the first intermediate in the aqueous cleavage of the Sn-O bond of Sn(OH)3-OGa(OH)2(H2O) (a cluster model of an oxide of In, Ga, Zn or Sn, such as IGZO or ITO) by HF with H3O⁺, 3 further explicit waters, etchant at 1 mol/L, its parts already together, a path on which the metal first binds the new group; at this point: with the bond whole and a new group other than water on the metal by B3LYP-D4/C-PCM -> bond angle between the newly attached and departing groups 86 deg
Cu (Fm-3m), cleavage through a sheet of S on Cu sites in the (111) plane, 6.03 S atoms/nm² (1 per 3 primitive surface cells), charge-neutral supercell, cleaved between atomic layers 2.06 Å apart, S on the relaxed cleavage surface by DFT-r2SCAN -> partial charge on sulfur from Bader analysis -0.68 e, closest S-Cu contact 2.227 Å, height of sulfur relative to the outermost substrate atom 0.76 Å
monoclinic ZrO2, Te_O defect, charge +1, spin 1/2, on the O site with 3 Zr at a mean 2.09 Å, about C1 symmetry, nucleus: Zr with 6 O at 2.04 to 2.31 Å and 1 Te at 2.71 Å, 2.71 Å from the atom with the most spin by PBEsol on HSE06 geometries (remark: this charge is never the stable one; the isotropic part is numerically unsure by about 3 MHz; the isotropic part lacks core polarization) -> ⁹¹Zr isotropic hyperfine coupling constant -52.0 MHz
wurtzite AlN (P63mc), Mn on Al's site, charge +2, spin 1, about C3v symmetry, nucleus: Al with 4 N at 1.86 to 1.98 Å, 3.15 Å from the atom with the most spin, mean of 6 alike by DFT-HSE06 -> ²⁷Al nuclear quadrupole coupling constant (NQCC) 8.68 MHz, η 0.30, local spin population from Voronoi analysis 0.006 electrons, atomic s spin population ρ_s (PAW sphere) 0.002 electrons, N_p↑ − N_p↓ in the atom's PAW sphere 0.003 electrons
CH3OH* → CH2OH* + H* on Cp-precovered Ru(0001) (1.9 Cp/nm²), supercell area of 1.59 nm² by harmonic transition-state theory on r²SCAN+rVV10//rev-vdW-DF2 (remark: the same calculation in rev-vdW-DF2 missed its lab check on clean surfaces' barriers; any barrier to entering the layer is left out) -> log10 of the reactive sticking probability at 300 °C, assuming no blocking by the layer -2.8
wet-etch reaction in which aqueous OH⁻ breaks the Ge-Ge bond of germanium modeled as a Ge(GeH3)2F-GeH3 cluster, 3 additional explicit water molecules, 1 M etchant, associative mechanism by B3LYP-D4/C-PCM (remark: this method missed its lab check; ωB97M-V's barriers for Ge and SiGe are far above those from measured etch rates) -> G(top) − G(bottom) at 25 °C for the two points that set the ωB97M-V barrier 89.5 kJ mol⁻¹
ligand-exchange pathway from TaH2F3 + AlH3 to TaH3F2 + AlH2F in the gas phase by ωB97M-V//ωB97X-D3(BJ) (remark: not checked against measurements) -> enthalpy of reaction at 298 K -20.0 kJ mol⁻¹, ΔG of reaction at 100 °C and 1 bar -25.6 kJ mol⁻¹, ΔG of reaction at 200 °C and 1 bar -27.1 kJ mol⁻¹, ΔG of reaction at 300 °C and 1 bar -28.7 kJ mol⁻¹, ΔG of reaction at 400 °C and 1 bar -30.2 kJ mol⁻¹
rhombohedral LaAlO3, V_La-N_O associate, defect charge +1, C1 point symmetry by PBEsol at r²SCAN's lattice -> mean N–O distance (defect N to 2 O neighbours) 1.380 Å
bare rutile GeO2(110), ordered monolayer of the alcohol C8H18O (R-OH → RO* + H*, R = octyl, H* on a surface anion), 2.8 molecules per nm², 1 per cell by rev-vdW-DF2 (remark: this kind of calculation missed its lab check; sensitive to the slab's thickness; such changes were mostly too negative) -> change in work function after coating, taken as the vacuum-level step with band bending neglected -1.66 eV
subsurface interstitial C under the Ti(0001) surface, 1.9 C atoms/nm², most stable site up to 2.15 Å deep by rev-vdW-DF2 (remark: this method missed its lab check on pure metals; magnetic, but relaxed without spin) -> absorption energy (μ_C = E(CH4) − 2 E(H2), gas-phase references, exothermic negative) -0.34 eV, ΔE relative to on-surface C -0.73 eV
α-cristobalite SiO2(101) with 4.9 single silanols per nm², reaction O-GaMe2* + tBuOH → O-GaMe(OtBu)* + CH4 (co-reactant's ligand exchange; following O-H* + GaMe3 → O-GaMe2* + CH4; the grafted Ga is bonded to one O and one OH of the surface), 1.63 nm² cell by r²SCAN+rVV10 -> E_HOMO (slab, vs. vacuum, after reaction, any gas product removed) -7.15 eV, energy of the slab's lowest unoccupied state relative to the vacuum level after reaction and removal of any gas-phase product -1.18 eV, difference in surface-normal dipole per cell, reacted surface without any gaseous product minus the step's starting surface (positive towards the vacuum) 0.77 e Å
ScAl (Pm-3m), free-standing 1.91 nm thick (110) film, 8-monolayer film, J ∥ [001], 300 K by DFT-r2SCAN (remark: not checked against measurements) -> ballistic-limit G/W 9.74 G₀/nm, area-specific ballistic conductance G_bal/A 0.396 ×10¹⁵ S/m², Sharvin conductance per unit area relative to the bulk value 1.04, conductivity normalised by its bulk value at the same constant τ 0.902
(2×1)-reconstructed Si0.75Ge0.25(001) surface terminated with hydrogen except at the reaction site, band of the umbrella of SiH3 bonded to Si (2 modes per cell) at the reacting site after the step Si2H6(g) → SiH3* + SiH3* (at the two atoms of one dimer (bare Si and bare Si)), 2.4 nm² surface cell by r²SCAN+rVV10 (remark: not checked against measurements; the product may have lower forms) -> out-of-plane IR intensity per cell 200 km/mol
rutile (TiO2), F_O-F_O associate, q = +1, S = 1/2, approximately C1 symmetry by r²SCAN on HSE06 geometries (remark: this charge is never the stable one) -> integrated spin density summed over all F sites 0.00 electrons, integrated spin density summed over all O sites 0.01 electrons, integrated spin density summed over all Ti sites 0.99 electrons
amorphous InGaZnO4 slab, bare before 3.4 HBr per nm² were added, recoil ejection of Br from the surface, topmost Br, bonded to 1 surface In atom, initial velocity along the outward normal, 1.16 nm² supercell, T = 0 K by r²SCAN molecular dynamics (remark: not checked against measurements; the fragment may still share charge with the slab where its flight was stopped; a learned potential made the glass) -> estimated outward kinetic energy of the ejected Br atom after a recoil of 4.614 eV 0.17 eV
Sr and Ge co-doped wurtzite GaN (8.33% and 8.33% of cation sites, respectively), σ = 0, Ga40Sr4Ge4N48 SQS (one configuration), homogeneous P reversal, wurtzite → h-BN-like → inverted wurtzite by DFT (LDA) (remark: the same calculation in r2SCAN+rVV10 missed its lab check; real films switch at far lower fields) -> forward-switching intrinsic E_c, from the steepest gradient of the energy–polarization path 44.1 MV/cm, intrinsic switching field from the maximum slope of the energy path, backward 44.2 MV/cm
gas-phase dissociative electron attachment e⁻ + Sb(NEtMe)2(OH) → Sb(NEtMe)(OH) + NEtMe⁻ by r²SCAN-D4//ωB97X-D3(BJ) (remark: not checked against measurements) -> minimum energy thermochemically required for the reaction at 0 K 1.66 eV
unpassivated clean InN(10-10) surface, reaction InCH3(g) → InCH3* (adsorption of a growth species), 1.61 nm² supercell by r²SCAN+rVV10 (remark: not checked against measurements) -> ΔE_ads (negative when energetically favorable) -2.65 eV
gaseous ZrHF, name: fluorohydridozirconium by G0W0@ωB97X-D3(BJ)//ωB97X-D3(BJ) (remark: not checked against measurements) -> E_B of occupied level 7 (numbered from the HOMO, degenerate levels grouped) 36.5 eV, E_B of occupied level 8 (numbered from the HOMO, degenerate levels grouped) 37.8 eV, E_B of occupied level 9 (numbered from the HOMO, degenerate levels grouped) 38.7 eV
single germanium vacancy near the boundary between SiO2 and (001) Si0.5Ge0.5 pseudomorphically strained to silicon, at a depth of 6.2 Å in the Si0.5Ge0.5 from interface 2, with 2 Ge + 2 Si as nearest neighbors by DFT-r2SCAN (remark: one site in one model; one charge is only metastable; not converged with the cell's size; the same calculation in HSE06 missed its lab check) -> E_t − E_v (+1/0), Si0.5Ge0.5 -0.39 eV, E_t − E_v (0/-1), Si0.5Ge0.5 -0.02 eV
La2Si2O7 with an amorphous structure, one H2O molecule, at one cell's bottleneck, in a ring of 2 La, 3 Si and 5 O atoms, centred 1.29 Å from the nearest atom of the undisturbed glass, closest contact H to O 1.82 Å by r²SCAN+rVV10 (remark: not checked against measurements; a learned potential made the glass; bonds of the glass change; for the intact gas, which may also react with the glass; a lower path may be missing; counted from a lower form of the glass) -> diffusion activation energy E_D (maximum along the most favourable pathway through the glass, measured from the most stable site) 2.13 eV
H transfer to the surface (Si3H8* → SiH3SiH2SiH2* + H*) on the Si-terminated (112) slab of tetragonal MoSi2 with a preadsorbed I layer of 5.6 atoms nm⁻², supercell area of 1.24 nm² by RPBE//rev-vdW-DF2 (remark: the barrier may be far too high, as the path may not begin at the reactant's lowest pose; the surface itself rearranges; the layer rearranges into a higher form than its reference, and a lower one may exist; the search may have missed a lower arrangement of the layer; it binds differently on the clean surface) -> change in apparent activation energy relative to the clean surface, both measured from the gas phase 1.74 eV
isolated neutral Re–Ir diatomic system, lowest electronic state found, relative to the separated-atom limit by scalar-relativistic CCSD(T) (remark: not checked against measurements) -> E_int at R = 0.45 Å 7595.8 eV, E_int at R = 0.5 Å 5336.6 eV
HfZrO4 (Pc), V_O-La_Hf associate, polar orthorhombic phase, Hf and Zr in alternate (001) planes, charge +2, spin 1/2, on the O site with 2 Hf and 1 Zr at a mean 2.11 Å, about C1 symmetry, nucleus: O with 2 Hf at 2.14 to 2.20 Å, 1 Zr at 2.28 Å and 1 O at 2.33 Å, with the most spin by r²SCAN on HSE06 geometries (remark: the defect's images may have set the spin's place) -> ¹⁷O quadrupole coupling constant -8.67 MHz, local spin population from Voronoi analysis 0.567 electrons
HfF4 (-111), reaction Hf* + F* + CH3OH(g) → Hf(OCH3)* + HF(g) at a top Hf atom (originally bonded to 6 F), 1.78 nm² supercell by RPBE//r²SCAN+rVV10 (remark: not checked against measurements) -> ΔE of ligand uptake 0.26 eV
Al2SbAs (P-4m2), interstitial Na, an ordered alloy by DFT-HSE06 -> Na–Al nearest-neighbour bond length for charge +1 2.77 Å
ZB AlN containing 4.17% indium and 4.17% gadolinium (cation basis), stress-free, Al44In2Gd2N48 SQS supercell, one configuration by r²SCAN+rVV10 (remark: not checked against measurements) -> E − E_wz 47.9 meV per formula unit
Mo((CH3)3CN)2(N(CH3)2)2* → Mo((CH3)3CN)(N(CH3)2)2* + (CH3)3CN* on Mo(321) with 5.4 CH3/nm² preadsorbed, supercell area of 1.67 nm² by optB88-vdW//rev-vdW-DF2 (remark: the same calculation in rev-vdW-DF2 missed its lab check on clean surfaces' barriers; the barrier may be far too high, as the path may not begin at the reactant's lowest pose; the layer rearranges into a higher form than its reference, and a lower one may exist; the search may have missed a lower arrangement of the layer; no saddle was found on the path) -> apparent activation energy along the proposed path, relative to the reactant in the gas phase -1.11 eV
Si-site Mo at the coincidence heterointerface of CoSi2(111) (Si termination) with Ru(0001), Γ = 1/0.86 atoms/nm², 7:13 interface supercell, twisted by 5.2°, Ru lattice strained 2% and 2% by DFT-r2SCAN (remark: not checked against measurements; an idealized interface, with no sites tried inside the Ru) -> energy of the solute at its most stable segregation site minus that on a substitutional site in bulk CoSi2 0.02 eV
Os (P63/mmc), free-standing 1.08 nm thick (0001) film, 5 atomic layers, with 7.7 N atoms/nm² adsorbed in an ordered layer on the top face by PBEsol on rescaled r²SCAN geometries (remark: this method missed its lab check on elements' work functions) -> (Φ_top + Φ_bottom)/2 5.70 eV
TiN(111), with a full layer of F in the places of the next N, recoil ejection of F from the surface, F recoil perpendicular to and away from the surface, site 0.02 Å below the outermost atom, 3 F–Ti surface bonds, cell area 0.93 nm², 0 K by DFT-r2SCAN (remark: not checked against measurements) -> unrelaxed binding energy of F (cost of removal as a neutral atom, all atoms fixed) 6.42 eV
atomic Cl adsorbed on Al/Cu-terminated η2-CuAl(001) (axes b < c < a) by rev-vdW-DF2 -> vibrational zero-point energy change accompanying adsorption 0.03 eV, q_Bader(ads) -0.84 e, work function shift on adsorption at 1 adsorbate per 1.23 nm² 0.48 eV, highest adsorbate normal-mode frequency (harmonic approximation) 291 cm⁻¹